Compound	Space group	System	Functional	Remark	Result
cadmium sulfide (CdS)	P6₃mc	copper on a cadmium site at an I2-type (0001) stacking fault, net charge -1 e	r2SCAN	-	Bader charge of Cu (on the site nearest the fault plane) 0.55 e; distance from Cu to its nearest atom (on the site nearest the fault plane) 2.335 Å; Bader charge of Cu (far from the fault) 0.55 e; distance from Cu to its nearest atom (far from the fault) 2.331 Å
reaction Ti(CH3)(Cp)* → Ti(Cp)* + CH3* on Al-terminated Al3Ti(110)	-	-	rev-vdW-DF2	-	Ti-C distance in the transition state (breaking bond) 3.34 Å; magnitude of the transition state's imaginary frequency (rigid slab) 90 cm-1; net Bader charge on the adsorbate in the transition state -0.14 e; zero-point correction to the forward barrier 0.01 eV
gas-phase dissociative ionization e⁻ + CH2=CMeCOOMe → CH3C(CH2)CO + OCH3⁺ (rearranged) + 2 e⁻	-	parent molecule: methyl methacrylate	PBE0-D3(BJ)//ωB97X-D3(BJ)	-	thermochemical threshold energy at 0 K 11.41 eV
a-In–Ga–Zn–O with cation ratio In:Ga:Zn = 1:1:4	-	Zn atom (bonded to 4 O; 3.47 Å from the defect) at an O vacancy holding one H (charge -1; as H on metal; the missing O was bonded to 1 In and 3 Zn; nearest metals Ga at 1.5 Å, In at 1.8 Å, Zn at 2.5 Å, Zn at 2.6 Å and Zn at 3.3 Å)	r2SCAN	such values missed their lab check; a learned potential made the glass; metals trap two of the electrons, and in HSE06 such forms are almost never as stable as charge +1; the sign means little, as η is near 1	quadrupole coupling C_Q of ⁶⁷Zn 17.1 MHz; field-gradient asymmetry η 0.92
isolated neutral Se–Lu diatomic system	-	lowest electronic state found, unrestricted calculation	scalar-relativistic r²SCAN	-	net number of unpaired spins (0.35 Å apart) 1; net number of unpaired spins (0.4 Å apart) 1; net number of unpaired spins (0.45 Å apart) 1; net number of unpaired spins (0.5 Å apart) 1; net number of unpaired spins (0.6 Å apart) 1; net number of unpaired spins (0.7 Å apart) 1
MoO(C₂H₅)F₃ on Mo(110)	-	-	rev-vdW-DF2	some starts fell apart, so it may be short-lived	shortest bond from adsorbate Mo to surface Mo 2.59 Å; shortest bond from adsorbate C to surface Mo 2.50 Å; shortest bond from adsorbate H to surface Mo 2.00 Å; shortest bond from adsorbate F to surface Mo 2.09 Å; shortest bond from adsorbate O to surface Mo 2.06 Å; Mo-C bond length within the adsorbate 2.19 Å
gas-phase dissociation SnCl(OMe) → SnCl + OCH3	-	-	ωB97M-V//ωB97X-D3(BJ)	not checked against measurements	bond dissociation energy at 0 K 3.38 eV
CoF⁻ formation through loss of neutral CO in DEA to gaseous CoF(CO)	-	-	PBE0-D3(BJ)//ωB97X-D3(BJ)	not checked against measurements	thermochemical threshold energy at 0 K 0.56 eV
first transition state in the aqueous cleavage of the Si-Si bond of SiF-Si under the dimer of a nine-atom cage cut from Si(100) and capped with H (a cluster model of silicon) by OH⁻	-	3 further explicit waters, etchant at 1 mol/L, associative path; at this point: Si-O forms and H transfer	ωB97M-V/SMD//B3LYP-D4	-	Si-Si Wiberg bond order (bond to the leaving group) 0.96; intrinsic atomic orbital charge on the central Si 0.63 e; intrinsic atomic orbital charge on the leaving Si 0.21 e; Si-O Wiberg bond order (forming bond) 0.05
perovskite modification of BaSnO₃	-	(110) film at -2% biaxial strain, space group Cmmm	DD-PBE0 on r²SCAN+rVV10 geometries	not checked against measurements; functionals give different space groups	theoretical band gap 3.29 eV
loss of one P atom from P(SiH₃) to give SiH₃ in the gas phase	-	-	PBE0-D3(BJ)//ωB97X-D3(BJ)	not checked against measurements	bond dissociation energy at 0 K 2.70 eV
monoclinic HfO2	P21/c	Si on Hf's site, charge 0, C1 symmetry, local vibrational mode: the 2nd highest of 2, mainly a stretch of O-Si	PBEsol at r²SCAN's lattice	its lab check passed, but had no case like this; may lie within the host's longitudinal optical band	harmonic wavenumber 820 cm-1
C dangling bond (backed by three Si) with added H near the interface of nitrided SiO2 on the polar faces of 4H-SiC	-	1.0 Å into the 4H-SiC from interface 2, the C face, (000-1), of 4H-SiC against nitrided SiO2	r2SCAN	one site in one model; shallow levels aren't counted; a lower structure may be missing	stable charge across the gap of 4H-SiC 0.00 e
TaSi₂ thermal ALD with alternating TaBr₅ and SiH₃CH₃ pulses, TaBr₅ first, on Si-terminated TaSi₂(101̄2)	-	doses: 10 Pa for 2 s then 100 Pa for 10 s, with 5 s purges	a mean-field microkinetic model on optB88-vdW//rev-vdW-DF2 (worse than guessing on published processes)	this model missed its lab check; some by-products' volatility is assumed; saturation is unsure, as dense layers rebuild the surface; self-limited growth, with solid C favoured; the amount may depend on the film's assumed reach	net Si growth per cycle (400 °C) 3.3 atoms/nm²; net Ta growth per cycle (400 °C) 1.6 atoms/nm²
amorphous In-Ga-Zn oxide (In:Ga:Zn = 3:1:1)	-	O atom (bonded to 2 In, 1 Ga and 1 Zn; 3.29 Å from the defect) at an O vacancy (charge 0; the missing O was bonded to 2 In and 1 Zn; nearest metals In at 1.7 Å, Zn at 1.8 Å, In at 1.9 Å, In at 3.3 Å and Zn at 3.3 Å)	LAK on r²SCAN geometries	such values missed their lab check; a learned potential made the glass; it may ionize in a larger cell; includes a lasting rearrangement of the glass	quadrupole coupling C_Q of ¹⁷O -2.37 MHz
gaseous TiCl3(OiPr)⁺	-	doublet, cation of: trichloro(isopropoxo)titanium	ωB97X-D3(BJ)	the ion is at best metastable	shortest Ti-Cl distance (center to ligand) 2.123 Å; longest Ti-Cl distance (center to ligand) 2.136 Å; Ti-O distance 1.922 Å; smallest Cl-Ti-Cl angle 112 degrees; largest Cl-Ti-Cl angle 113 degrees; smallest Cl-Ti-O angle 104 degrees